First-principles data

CdIn2Li4Pd [R3m] by DFT (PBE) => mean density of states in a window of roughly ±0.2 eV centred on E_F 0.339 states/eV per atom